Computed values

| compound | case | functional | remark | result |
|---|---|---|---|---|
| F/Si(100)-(2×1) with F-Si-Si-F dimers | etch step F2(g) → F (on a further Si) + F (on the site's neighbour Ge and the site's own Si), with the surface's Ge-Si (the named bond) parted (the first reaction of F2 near the Si-Ge back bond of (*Ge)2(*GeF)SiF; Ge in place of three of the site's Si neighbours), 1.18 nm² cell | r2SCAN+rVV10 | its k-points omit Γ, so the gap may be too wide | pre-reaction highest occupied energy level of the slab with respect to vacuum -6.84 eV; E_LUMO − E_vac of the slab before reaction -5.39 eV |
| α-cristobalite SiO2(101) with a single-silanol density of 4.9 nm⁻² | reaction La-O-H* + InMe3 → La-O-InMe2* + CH4 (next cycle's ligand exchange; following O-H* + LaCp3 → O-La(C5H5)2* + CpH and then O-La(C5H5)2* + H2O → O-La(C5H5)(OH)* + CpH and then O-La(C5H5)(OH)* + H2O → O-La(OH)2* + CpH; the grafted La is bonded to two O and two OH of the surface), 1.63 nm² cell | r2SCAN+rVV10 | the reference surface relaxed to a lower form; the starting fragment isn't quite the equation's | vacuum-aligned highest occupied eigenvalue of the initial slab -6.94 eV; vacuum-referenced LUMO level of the slab prior to the reaction -1.27 eV; change in outward dipole moment per cell from the initial surface to the transition state -0.16 e Å |
| β-Si3N4(0001) terminated with 6.0 NH2 and 6.0 NH groups per nm² | reaction N-SiH(NMe2)2* + NH2 → N-SiH(NMe2)(NMeCH2)* + NH3 (hydrogen abstraction by a radical; following N-H* + SiH(NMe2)3 → N-SiH(NMe2)2* + HNMe2; the grafted Si is bonded to one NH of the surface), 1.50 nm² cell | r2SCAN+rVV10 | - | position of the slab's highest filled level on the vacuum scale following the reaction and release of any volatile product -3.14 eV; slab LUMO energy relative to vacuum after the reaction step (any gaseous product removed) -0.96 eV; shift in the cell's dipole toward the vacuum after the step and purge of any gaseous product, referenced to the pre-step surface -0.12 e Å |
| Si0.5Ge0.5(100) with coadsorbed OH (on every dimer Si) and H (on every dimer Ge) in an alternating-side pattern along the row | etch step (*Ge)2(*GeH)Si(OH) + HF(g) + HF(g) → (*Ge)(*GeH)SiF(OH) + *GeH + HF(g) (HF breaking the Si-Ge back bond, with a second HF as the proton's relay), at the Si that starts bonded to O at 1.66, Ge at 2.39, Ge at 2.39 and Ge at 2.46 Å, whose 2.39 Å bond breaks, 1.22 nm² cell | r2SCAN+rVV10 | its k-points omit Γ, so the gap may be too wide; one random arrangement of the alloy | pre-reaction highest occupied energy level of the slab with respect to vacuum -4.73 eV; E_LUMO − E_vac of the slab before reaction -3.24 eV; highest occupied eigenvalue of the reacted slab, referenced to the vacuum level, with no gas-phase products present -4.90 eV; lowest unoccupied energy level of the slab relative to vacuum after the reaction step and removal of any gaseous product -3.28 eV |